## M-type LuTaO4 (C2/c)
RPBE results
energy difference ΔE with respect to the Pc phase: -27.14 meV per atom